| Crystal | Space group | System | Functional | Result |
|---|---|---|---|---|
| VInZnF6 (10-1) | No. 5 | F termination above ZnInVF4, from the bulk band edges | r2SCAN+U | electron affinity χ 4.55 eV |
| In3Pt2PdSc3 (11-21) | No. 189 | a half layer of Pd termination above 2 Pt and, on the other side, a half layer of Pd termination above In | r2SCAN | averaged surface energy E_surf 1.31 J m⁻²; tensile surface stress averaged over both faces and all in-plane directions 1.3 N/m |
| CuBi3O6 (110) | No. 10 | O termination above O and BiO, from the bulk band edges | HSE06 | electron affinity χ 4.75 eV |
| Bi2Mg2Ca (0001) | No. 164 | a half layer of Ca termination above Bi | r2SCAN+rVV10 | shift of the outer Ca atoms toward the vacuum, relative to the slab midplane -0.63 Å |
| Al3RuZr2 (0001) | No. 194 | Zr termination above Ru | r2SCAN | work function 3.96 eV |
| Ba2BN2F | No. 62 | N_{F} | r2SCAN with HSE06 band edges | zero-phonon energy for hole capture at a centre of charge -2 2.22 eV; relaxation energy for hole capture in charge state -2 0.77 eV; average phonon energy for hole capture in charge state -2 34 meV; lower bound to the Huang-Rhys S factor for hole capture at a centre in charge state -2 22.9; ΔE_b (classical, nonradiative hole capture, q = -2) 0.68 eV; peak emission energy E_em for hole capture at charge -2 (if radiative) 1.45 eV |
| Ca3Ge0.905Sn0.095O | No. 221 | random-alloy phase | HSE06 | theoretical band-gap energy 0.51 eV |
| Ti2Zr2N3 (100) | No. 12 | Zr termination above Ti | r2SCAN | work function 4.54 eV |